Computed values

PBE+D3(BJ) predicts that a neutral N vacancy (next to 2 Ge and 1 Si) in Ge3Si3N8 (P-6) (28-atom cell) (remark: doubtful) has a net spin magnetic moment per cell of 0.333 Bohr magnetons and a highest spin magnetic moment among all atomic sites of 0.075 Bohr magnetons.

AM05 predicts that a neutral As-site vacancy (V(As)) (site 1 of 2) in Al4PSbAs2 (I-4) (32-atom supercell) (remark: doubtful) has a net spin magnetic moment per cell of 0.333 Bohr magnetons and a highest spin magnetic moment among all atomic sites of 0.084 Bohr magnetons.